With hybrid DFT (HSE06), we obtain for an In-on-Mg substitution (In_Mg) (next to 8 Mg and 4 Sc) in Mg₅Sc₄ (I4/mmm, tetragonal) (10% In) a density of electronic states g(E) within roughly 0.4 eV on either side of the Fermi level of 0.692 states/eV per atom.
Calculations on Zr₄GaCo (I422, tetragonal) with DFT-PBEsol yield a density of electronic states g(E) within roughly 0.4 eV on either side of the Fermi level of 1.200 states/eV per atom, a Hill shear modulus of 29.78 GPa, an aggregate Young's modulus Y (VRH) of 82.70 GPa, an isotropic Poisson ratio (VRH) of 0.389, a polycrystalline longitudinal elastic wave velocity vl of 4.708 km/s and a speed of sound (shear waves, polycrystal) of 2.010 km/s.
With hybrid DFT (HSE06), we obtain for a (110) slab of MoNi₂Zn (about 7 Å thick, with Ti for the outermost Mo) a density of electronic states g(E) within roughly 0.2 eV on either side of the Fermi level of 0.536 states/eV per atom.
With DFT (LDA), we obtain for an Al-on-Mg substitution (Al_Mg) in MgCd₂Hg₂S₅ (I4̄m2, tetragonal) (1 in 5) (remark: doubtful: it includes the strain energy of another functional's geometry) a substitutional energy of 1.1 eV.
Calculations on a Bi-on-Te substitution (Bi_Te) (site 4 of 4) in Ge₈SSe₃Te₄ (Pm, monoclinic) (1 in 8) with OFR2 (remark: doubtful: it includes the strain energy of another functional's geometry) yield a substitutional energy of 1.0 eV.
Calculations on the (100) facet of SnTaO₃ (C2, monoclinic) (7.7 Å film) with DFT (r2SCAN) yield a calculated VBM–CBM gap of 0.6 eV.
Calculations on a (100) film of Y2Ge3N4O3 (about 8 Å thick (on the ordered crystal's own axes)) with HSE03 yield an electron affinity (EA) of 3.5 eV.
With DFT (r2SCAN), we obtain for a neutral Sr-site vacancy (V_Sr) (11-fold site) in SrGe₂ (strontium digermanide) (Pnma, orthorhombic) (24-atom cell, Ge-rich) a formation energy E_f of 2.5 eV.
Calculations on ZnCd4S4Se (P1) with hybrid DFT (HSE06) yield a mixing enthalpy with respect to I4̄ Cd₅S₄Se and I4̄ Zn₅S₄Se of 4.700 meV per atom.
Calculations on Ni₂GaS₃ (Cc, monoclinic) with DFT-PBEsol yield a density of electronic states g(E) within roughly 0.4 eV on either side of the Fermi level of 0.754 states/eV per atom, a Hill shear modulus of 22.30 GPa, an aggregate Young's modulus Y (VRH) of 62.48 GPa, an isotropic Poisson ratio (VRH) of 0.401, a polycrystalline longitudinal elastic wave velocity vl of 5.348 km/s and a speed of sound (shear waves, polycrystal) of 2.176 km/s.
Calculations on B substituting for P in MnP-type WP (Pnma) (1 in 16) with DFT (r2SCAN) yield a substitutional energy of 1.0 eV.
With DFT-PBEsol, we obtain for a neutral Sc-site vacancy (V_Sc) in Sc₂IrInO₈ (Cmmm, orthorhombic) (24-atom cell, from the pure elements) a formation energy E_f of 12.6 eV.